Simulation summary

DD-r²SCAN gives a selenium-for-arsenic substitution complexed with hydrogen in an interstitial position (Se_As–H_i) in cubic gallium(III) arsenide (in its lowest form at each charge) a lowest eigenvalue of the elastic dipole tensor in charge state 0 (positive for lattice expansion) of 2.8 eV, an intermediate eigenvalue of the elastic dipole tensor in charge state 0 (positive for lattice expansion) of 2.8 eV and a P_1 in the 0 charge state (elastic dipole principal values ordered P_1 ≥ P_2 ≥ P_3, positive for dilatation of the crystal) of 4.9 eV. rev-vdW-DF2 predicts that an adlayer of OH on Ir(100) (1.19 nm² cell) (remark: lies above a mixture of thinner and denser layers in rev-vdW-DF2) has a mean energy of formation per adsorbate from H2O(g) and H2(g) at 3.4 per nm² of -0.48 eV, a mean energy of formation per adsorbate from H2O(g) and H2(g) at 8.4 per nm² of -0.38 eV and a mean energy of formation per adsorbate from H2O(g) and H2(g) at 10.1 per nm² of -0.30 eV. r2SCAN meta-GGA predicts that a Zn atom (bonded to 4 O; 2.71 Å from the defect) at an O vacancy holding two H (charge 0; as two H on metals; the missing O was bonded to 3 Ga; nearest metals Ga at 1.7 Å, Ga at 1.9 Å, Ga at 2.1 Å, Zn at 2.9 Å and Ga at 3.0 Å) in amorphous Ga-Zn oxide (Ga:Zn = 5:1) (remark: such values missed their lab check; a learned potential made the glass) has a ⁶⁷Zn quadrupolar coupling constant C_Q of -14.4 MHz and a quadrupolar asymmetry parameter η_Q of 0.69. r²SCAN+rVV10 gives a metal-ferroelectric-metal stack of (001)-oriented P4mm PbTiO3 and Au(001) electrodes at zero bias (17 cation planes thick, ending in PbO, fcc Au strained to fit the film, abrupt single-domain model, at the interface that the polarization points toward) (remark: not checked against measurements; the electrode is strained by up to 5.7%) a distance along the interface normal from the film's last cations to the 1st electrode layer of 2.78 Å, a first-layer buckling of the electrode of 0.05 Å, an areal Bader charge density of the nearer half of the electrode of -1.73 e/nm², a mean Bader charge q_Bader of the film's outermost O of -1.18 e and a Δz_max of the film's O beyond its outermost cations of -0.33 Å. RPBE//rev-vdW-DF2 gives Al(Me-amd)(C2H5)2* on Al-terminated Ni2Al3(10-11) (Me-amd: N,N'-dimethylacetamidinate) (remark: the same calculation in rev-vdW-DF2 missed its lab check) an adsorption energy (negative values indicate binding) of -0.40 eV and a formation energy referenced to solid Al and gas-phase CH4, NH3 and H2 of 7.16 eV. r2SCAN meta-GGA predicts that an O atom (bonded to 2 In, 1 Ga and 1 Zn; to 2 In and 1 Ga without the defect; 3.23 Å from the defect) at an O vacancy (charge +2; the missing O was bonded to 2 In and 1 Ga; nearest metals In at 2.0 Å, Ga at 2.1 Å, Ga at 2.5 Å, In at 2.7 Å and Ga at 3.3 Å) in amorphous InGaZnO4 (cooled at 3 K/ps) (remark: not checked against measurements; a learned potential made the glass; without the cell's charged background, about 0.2 eV higher per unit of positive charge; with the core hole its sign may differ) has an initial-state chemical shift of the O 1s binding energy from its mean in the defect-free film of -0.06 eV and an O 1s BE shift (initial state only, same atom, defective minus pristine) of 0.16 eV. r2SCAN meta-GGA gives a Ga atom (bonded to 4 O; to 5 O without the defect; 2.20 Å from the defect) at an O vacancy holding two H (charge +2; as one H on metal and a hydroxyl; the missing O was bonded to 3 Ga; nearest metals Ga at 1.8 Å, Ga at 1.8 Å, Ga at 2.3 Å, Ga at 2.9 Å and Ga at 3.3 Å) in amorphous-phase Ga2O3 (remark: not checked against measurements; a learned potential made the glass; without the cell's charged background, about 0.2 eV higher per unit of positive charge; with the core hole its sign may differ) an initial-state chemical shift of the Ga 1s binding energy from its mean in the defect-free film of 0.19 eV and a Ga 1s BE shift (initial state only, same atom, defective minus pristine) of 0.32 eV. RPBE gives PdSi (palladium monosilicide) in Pnma (MnP-type structure, axes b < a < c, in tension along [100], other stresses relaxed) (remark: past the first instability in r2SCAN) a true tensile stress at 15% strain of 11.4 GPa, a true tensile stress at 17.5% strain of 12.5 GPa, a true tensile stress at 20% strain of 12.8 GPa, a true tensile stress at 20.6% strain of 12.8 GPa, a true tensile stress at 21.2% strain of 11.4 GPa and a true tensile stress at 22.5% strain of 8.81 GPa. r²SCAN ΔSCF gives an In atom (with a share of the trapped electrons; neighbours O at 2.11, 2.13, 2.15, 2.56 and 2.64 Å; nearest metal Ga at 2.71 Å; 1.66 Å from the defect) at an O vacancy (charge 0; the missing O was bonded to 1 In and 2 Ga; nearest metals Ga at 1.6 Å, In at 1.7 Å, Ga at 1.9 Å, Ga at 3.0 Å and Ga at 3.4 Å) in indium gallium oxide (amorphous, 1 In per 2 Ga) (remark: not checked against measurements; a learned potential made the glass) a core-electron binding energy shift ΔCEBE of In 3d from the In mean in the defect-free film of -0.02 eV. r²SCAN on HSE06 geometries predicts that Sn on Si's site next to interstitial Cu in alpha-quartz SiO2 in P3221 (charge 0, spin 1/2, about C1 symmetry, nucleus: Cu with 3 O at 1.97 to 2.05 Å, part of the defect, 3.0 Å from the atom with the most spin) (remark: not checked against measurements; this charge is never the stable one) has a nuclear quadrupole coupling constant e²qQ/h of ⁶³Cu of -59.1 MHz. DD-PBE0 on HSE06 geometries predicts that a chlorine-for-oxygen substitution complexed with a gallium-for-zirconium substitution (Cl_O–Ga_Zr) in monoclinic zirconium dioxide (charge -1, spin 1/2, on the O site with 3 Zr at a mean 2.09 Å, about C1 symmetry, nucleus: Ga with 5 O at 1.90 to 2.11 Å and 1 Cl at 2.34 Å, part of the defect, 4.63 Å from the atom with the most spin) (remark: this charge is never the stable one) has a spin density integrated over the atom's Voronoi cell of 0.000 electrons. DFT (PBEsol) gives the band of the umbrella of CH3 bonded to N (2 modes per cell) at the reacting site before the step O-H* + O-SiMe2(NMe2)* → (O)2SiMe2* + HNMe2 (earlier: SiMe2(NMe2)2 binds at O-H and loses NMe2 as HNMe2) on OH-terminated α-Al2O3(0001) with 15.3 bridging OH nm⁻² (1.4 nm² cell) (remark: such values missed their lab check in r2SCAN+rVV10) an intensity-weighted ⟨ν̃_harm⟩ of 1370 cm⁻¹.